Calculated properties

Formula; Space group; Case; Functional; Remark; Result; experiment
AlPu3; P4mm; +1.2% biaxial strain in the (001) plane; GAM; -; magnetic moment 0.0 μB/atom; -
WVNbTaTe8; Cm; +1.5% biaxial strain in the (100) plane; r²SCAN+rVV10; -; "longest distance from V to its first shell of neighbours 2.754 Å; strain normal to the (100) plane -1.926 %"; -
zinc-blende MnN; -; -; PBEsol+DMFT; -; "largest lasting moment of a d shell in the paramagnet 1.154 μB; largest instantaneous moment of a d shell 2.248 μB; mass enhancement of the quasiparticles 2.539"; -
Ga4In3BN8; P3m1; -; HSE06; -; computed smallest direct gap 1.398 eV; -
Ga2PbIr2; P63/mmc; -; MACE-MPA-0 (machine-learned potential); -; lowest optical phonon at the zone centre (negative if imaginary) 45.99 cm⁻¹; -
Cs2HfI3Cl3; Fmm2; -; PBEsol; -; formation energy -1.8 eV/atom; -
PbScIO6; P312; -; r²SCAN; -; volume 15 Å³/atom; -
chalcopyrite CdGeP2; I-42d; -; PBEsol; -; computed smallest direct gap 0.802 eV; band gap = 1.8 eV (chalcopyrite, 298 K)
Co3Sr; R-3m; -; PBEsol; -; volume 18 Å³/atom; -
MgCa4SrO6; C2/m; -; LDA; -; computed band gap 3.6 eV; -
BiSc2SbSe6; Cm; -; LDA; -; hole mass (harmonic mean over directions) 0.572 m_e; -
SnTeSe; P3m1; -; PBEsol+D3(BJ); doubtful: it includes the strain energy of another functional's geometry; formation energy -0.2 eV/atom; -